With r2SCAN with the gap of HSE06, with independent particles, we obtain for CuHg2AlS4 (I-4) a n<sub>max</sub> at 1310 nm of 2.80. With r2SCAN+rVV10, we obtain for BWO (131) (No. 41) (remark: may be polar) a specific surface energy of 1.24 J m-2. Calculations on palmierite-type strontium orthovanadate (01-15) with r2SCAN yield a specific surface energy of 0.75 J m-2. Calculations on Ca<sub>4</sub>Al<sub>6</sub>O<sub>12</sub>S (No. 217) with r2SCAN yield a shear modulus of elasticity of 31 GPa and a Young's modulus of 85 GPa.